{"formula": "substoichiometric polar Pca2_1 HfO2 with uncompensated oxygen vacancies occupying 3.12% of the O sublattice", "case": "(001) film, in-plane strain -2% (biaxial), Hf32O62 cell, uniform P → −P path via the tetragonal structure", "xc": "HSE06 on r2SCAN+rVV10 geometries", "remark": "not checked against measurements", "polarization switching barrier [meV per formula unit]": 73.6}
{"formula": "polar orthorhombic (Pca21) HfO2 with Eu on 6.25% of the cation sites and compensating vacancies on 1.56% of the O sites", "case": "stress-free, single Hf30Eu2O63 special quasirandom structure, collective polarization reversal through the Pbcm intermediate with oxygen crossing the cation planes", "xc": "HSE06 on r2SCAN+rVV10 geometries", "remark": "not checked against measurements", "polarization switching barrier [meV per formula unit]": 186.1}
{"formula": "polar orthorhombic (Pca21) Hf0.5Zr0.5O2 with Mg on 6.25% of the cation sites and Nb on 12.5% of the cation sites", "case": "fully relaxed, one Hf13Zr13Nb4Mg2O64 SQS, lowest unconstrained polarization switching pathway found for 32 f.u.", "xc": "DFT (PBEsol)", "remark": "not checked against measurements", "polarization switching barrier [meV per formula unit]": 37.6}
{"formula": "ZrO2:(V,N) in the polar Pca2₁ phase, 6.25% cation-site V and 3.12% anion-site N", "case": "fully relaxed, one Zr30V2O62N2 SQS, lowest unconstrained polarization switching pathway found for 32 f.u.", "xc": "DFT-LDA", "remark": "not checked against measurements", "polarization switching barrier [meV per formula unit]": 20.6}
{"formula": "wurtzite-type Al0.67Sc0.33N doped with titanium on 8.33% of the cation sites and carbon on 8.33% of the anion sites", "case": "stress-free, one Al28Sc16Ti4C4N44 SQS, homogeneous ferroelectric reversal along the path through the layered-hexagonal nonpolar reference", "xc": "r2SCAN meta-GGA", "remark": "not checked against measurements", "polarization switching barrier [meV per formula unit]": 73.1, "total energy change on polarization reversal with the dopant configuration frozen [meV per formula unit]": 25.2, "Psp (half the switching charge along c) [μC/cm²]": 102.5}
{"formula": "wurtzite-structure GaN with 8.33% of its cation sites occupied by In", "case": "(0001) film with εxx = εyy = +3% in the film plane, one Ga44In4N48 SQS supercell, all dipoles reversed together via the layered hexagonal structure", "xc": "DFT-LDA", "remark": "not checked against measurements", "polarization switching barrier [meV per formula unit]": 425.0, "total energy change on polarization reversal with the dopant configuration frozen [meV per formula unit]": 0.0, "Psp (half the switching charge along c) [μC/cm²]": 122.6}
{"formula": "wurtzite GaN with In on 16.7% of the cation sites", "case": "(0001) film at -1% biaxial strain, one quasi-random Ga40In8N48 cell, uniform polarization reversal through the layered hexagonal structure", "xc": "HSE06 on r2SCAN+rVV10 geometries", "remark": "not checked against measurements", "polarization switching barrier [meV per formula unit]": 596.6}
{"formula": "wurtzite Al0.75Sc0.25N with Ca on 2.08% of the cation sites and Si on 2.08% of the cation sites", "case": "stress-free, one quasi-random Al34Sc12SiCaN48 cell, lowest unconstrained path found for polarization reversal in 48 formula units", "xc": "r2SCAN meta-GGA", "remark": "not checked against measurements", "polarization switching barrier [meV per formula unit]": 71.0}
{"formula": "polar orthorhombic (Pca21) Hf0.5Zr0.5O2 with Er on 6.25% of the cation sites and compensating vacancies on 1.56% of the O sites", "case": "(001) thin film, in-plane biaxial strain -2%, one Hf15Zr15Er2O63 quasirandom supercell, homogeneous ferroelectric switching with the path passing through the tetragonal polymorph", "xc": "r2SCAN meta-GGA", "remark": "not checked against measurements", "polarization switching barrier [meV per formula unit]": 45.2, "total energy change on polarization reversal with the dopant configuration frozen [meV per formula unit]": 16.3, "Psp (half the switching charge along c) [μC/cm²]": 53.2}
{"formula": "polar orthorhombic (Pca21) HfO2 with Mg on 6.25% of the cation sites and Mo on 6.25% of the cation sites", "case": "fully relaxed, one Hf28Mg2Mo2O64 SQS, lowest unconstrained polarization switching pathway found for 32 f.u.", "xc": "DFT (PBEsol)", "remark": "not checked against measurements; the saddle is unconfirmed", "polarization switching barrier [meV per formula unit]": 38.8}
{"formula": "wurtzite Al0.67Sc0.33N with Ca on 4.17% of the cation sites and Ti on 4.17% of the cation sites", "case": "stress-free, one quasi-random Al28Sc16Ti2Ca2N48 cell, lowest unconstrained path found for polarization reversal in 48 formula units", "xc": "r2SCAN meta-GGA", "remark": "not checked against measurements; its saddle is one of uniform reversal", "polarization switching barrier [meV per formula unit]": 64.6}
{"formula": "polar orthorhombic (Pca21) Hf0.5Zr0.5O2 with Al on 6.25% of the cation sites and Ta on 6.25% of the cation sites", "case": "(001) thin film, in-plane biaxial strain 0%, one Hf14Zr14Al2Ta2O64 quasirandom supercell, homogeneous ferroelectric switching with the path passing through the tetragonal polymorph", "xc": "DFT-LDA", "remark": "not checked against measurements; the tetragonal structure is distorted", "polarization switching barrier [meV per formula unit]": 45.1, "total energy change on polarization reversal with the dopant configuration frozen [meV per formula unit]": 3.4, "Psp (half the switching charge along c) [μC/cm²]": 52.4}
{"formula": "polar orthorhombic (Pca21) HfO2 with Sr on 3.12% of the cation sites and Nb on 6.25% of the cation sites", "case": "stress-free, single Hf29Nb2SrO64 special quasirandom structure, collective polarization reversal through the Pbcm intermediate with oxygen crossing the cation planes", "xc": "DFT (PBEsol)", "remark": "not checked against measurements", "polarization switching barrier [meV per formula unit]": 153.0, "total energy change on polarization reversal with the dopant configuration frozen [meV per formula unit]": -1.0, "Psp (half the switching charge along c) [μC/cm²]": 67.4}
{"formula": "polar orthorhombic (Pca21) ZrO2 with Zn on 6.25% of the cation sites and W on 6.25% of the cation sites", "case": "stress-free, single Zr28Zn2W2O64 special quasirandom structure, collective polarization reversal through the Pbcm intermediate with oxygen crossing the cation planes", "xc": "DFT-LDA", "remark": "not checked against measurements", "polarization switching barrier [meV per formula unit]": 115.4, "total energy change on polarization reversal with the dopant configuration frozen [meV per formula unit]": 2.2, "Psp (half the switching charge along c) [μC/cm²]": 68.2}
{"formula": "polar orthorhombic (Pca21) HfO2 with Al on 6.25% of the cation sites and Ta on 6.25% of the cation sites", "case": "(001) layer under equibiaxial strain of -2%, one Hf28Al2Ta2O64 special quasi-random cell, domain-wall-free switching through Pbcm with oxygen displaced across the cation layers", "xc": "HSE06 on r2SCAN+rVV10 geometries", "remark": "not checked against measurements", "polarization switching barrier [meV per formula unit]": 163.6}
{"formula": "polar orthorhombic (Pca21) ZrO2 with N on 3.12% of the anion sites and Cl on 3.12% of the anion sites", "case": "stress: 0, cell: Zr32O60N2Cl2, polarization reversal path: lowest found without constraints, formula units switched: 32", "xc": "DFT-LDA", "remark": "not checked against measurements", "polarization switching barrier [meV per formula unit]": 44.9}
{"formula": "polar orthorhombic (Pca21) Hf0.5Zr0.5O2 with Sc on 12.5% of the cation sites and compensating vacancies on 3.12% of the O sites", "case": "(001) layer under equibiaxial strain of 0%, one Hf14Zr14Sc4O62 special quasi-random cell, domain-wall-free switching through Pbcm with oxygen displaced across the cation layers", "xc": "DFT (PBEsol)", "remark": "not checked against measurements", "polarization switching barrier [meV per formula unit]": 178.4, "total energy change on polarization reversal with the dopant configuration frozen [meV per formula unit]": 13.9, "Psp (half the switching charge along c) [μC/cm²]": 72.5}
{"formula": "polar orthorhombic (Pca21) HfO2 with Ba on 3.12% of the cation sites and Mo on 3.12% of the cation sites", "case": "stress-free, single Hf30BaMoO64 special quasirandom structure, collective polarization reversal through the Pbcm intermediate with oxygen crossing the cation planes", "xc": "HSE06 on r2SCAN+rVV10 geometries", "remark": "not checked against measurements", "polarization switching barrier [meV per formula unit]": 173.8}
{"formula": "polar orthorhombic (Pca21) HfO2 with Sc on 6.25% of the cation sites and compensating vacancies on 1.56% of the O sites", "case": "(111) thin film, in-plane biaxial strain -1%, one Hf30Sc2O63 quasirandom supercell, homogeneous ferroelectric switching along the polar/spacer layer-exchange path", "xc": "DFT (PBEsol)", "remark": "not checked against measurements", "polarization switching barrier [meV per formula unit]": 66.9, "total energy change on polarization reversal with the dopant configuration frozen [meV per formula unit]": 15.1, "Psp (half the switching charge along c) [μC/cm²]": 53.4}
{"formula": "substoichiometric polar Pca2_1 Hf0.5Zr0.5O2 with uncompensated oxygen vacancies occupying 1.56% of the O sublattice", "case": "(111) thin film, in-plane biaxial strain 0%, one Hf16Zr16O63 quasirandom supercell, homogeneous ferroelectric switching along the polar/spacer layer-exchange path", "xc": "DFT-LDA", "remark": "not checked against measurements", "polarization switching barrier [meV per formula unit]": 56.8, "total energy change on polarization reversal with the dopant configuration frozen [meV per formula unit]": 7.0, "Psp (half the switching charge along c) [μC/cm²]": 57.2}
{"formula": "Hf0.5Zr0.5O2:(Al,H) in the polar Pca2₁ phase, 3.12% cation-site Al and 1.56% anion-site H", "case": "stress-free, single Zr16Hf15AlO63H special quasirandom structure, collective polarization reversal through the Pbcm intermediate with oxygen crossing the cation planes", "xc": "HSE06 on r2SCAN+rVV10 geometries", "remark": "not checked against measurements", "polarization switching barrier [meV per formula unit]": 178.6}
{"formula": "polar orthorhombic (Pca21) Hf0.25Zr0.75O2 with Sc on 6.25% of the cation sites and compensating vacancies on 1.56% of the O sites", "case": "no applied stress, Zr23Hf7Sc2O63 quasirandom supercell (one configuration), homogeneous reversal via polar-spacer layer interchange", "xc": "r2SCAN+rVV10", "remark": "not checked against measurements", "polarization switching barrier [meV per formula unit]": 41.4, "total energy change on polarization reversal with the dopant configuration frozen [meV per formula unit]": 12.7, "Psp (half the switching charge along c) [μC/cm²]": 49.5}
{"formula": "polar orthorhombic (Pca21) Hf0.5Zr0.5O2 with Ba on 6.25% of the cation sites and compensating vacancies on 3.12% of the O sites", "case": "(001) layer under equibiaxial strain of +2%, one Hf15Zr15Ba2O62 special quasi-random cell, domain-wall-free switching through Pbcm with oxygen displaced across the cation layers", "xc": "DFT-LDA", "remark": "not checked against measurements", "polarization switching barrier [meV per formula unit]": 123.8, "total energy change on polarization reversal with the dopant configuration frozen [meV per formula unit]": 0.3, "Psp (half the switching charge along c) [μC/cm²]": 62.2}
{"formula": "wurtzite-type AlN with magnesium substituted on 8.33% and zirconium on 8.33% of the cation sites", "case": "(0001) film with εxx = εyy = -3% in the film plane, one Al40Mg4Zr4N48 SQS supercell, all dipoles reversed together via the layered hexagonal structure", "xc": "r2SCAN meta-GGA", "remark": "not checked against measurements", "polarization switching barrier [meV per formula unit]": 555.8, "total energy change on polarization reversal with the dopant configuration frozen [meV per formula unit]": 6.7, "Psp (half the switching charge along c) [μC/cm²]": 140.0}